First-principles data

Zn4SeS3 [P-43m], interstitial Si, an ordered alloy by r2SCAN (remark: the guest may have taken a host atom's site) -> r_min(Si–S), charge state q = +4 2.16 Å